We ran r2SCAN+rVV10 on a surface Si atom (bonded to H and 2 Si, and to O of the adsorbate; 1.0 Å below the adsorbate-free surface's top heavy atom) beside reacted RuO4 (split into O2Ru (on Si) and 2 × O (on Si)) on Si(100)-(2×1) with every dimer capped by one OH and one H, the OH groups aligned on one side of the row (surface concentration Γ = 0.85 nm⁻²) (remark: other products may be lower) and found that its d(Si–H) is 1.49 Å, its lower end of the Si–Si bond-length range is 2.33 Å, its longest Si–Si bond is 2.39 Å and its Si–O bond length to the adsorbate is 1.66 Å.